Task: estimate the evGW0@r2SCAN result for tetragonal ordered Mg0.5Hg0.5Te (P-4m2, #115).
Answer: theoretical bandgap energy 1.6 eV

Task: estimate the HSE06 hybrid DFT result for trigonal Mg2Y2LuIn (P-3m1, #164).
Answer: B_0 51 GPa

Task: estimate the optPBE-vdW result for hexagonal PdAuO2 (P63/mmc, #194).
Answer: density of states within about 0.2 eV of the Fermi energy 0.728 states/eV per atom

Q: What does DFT-LDA give for rhombohedral KCa2InCl6 (R3, #146)?
A: The formation energy per atom is -2.2 eV atom⁻¹.

Q: What does DFT-LDA give for rhombohedral Cs3PS3 (R3m, #160)?
A: The volume is 30 A^3/atom.

Q: What does PET-MAD-S 1.6 (machine-learned potential) give for rhombohedral La3Au3SbAs2H3 (R3, #146)?
A: The B_0 is 75 GPa.

Task: estimate the GW (G₀W₀@HSE06) result for trigonal MgZn5Se6 (P3m1, #156).
Answer: theoretical bandgap energy 3.1 eV

Task: estimate the r2SCAN meta-GGA result for RhNi3Al4 (Im-3m).
Answer: density of states within about 0.2 eV of the Fermi energy 0.532 states/eV per atom